CrBrCl (Cm, No. 8) by r2SCAN+U+rVV10 → conduction-band mass along the layers 1.6 m_e, electron DOS mass m_de 5.8 m_e, effective conduction band density of states (300 K) 3.5e+20 cm⁻³, ΔE to next CB (same spin) 2.00 eV, hole effective mass m_p* 5.7 m_e, m_h* (∥ layers) 4.1 m_e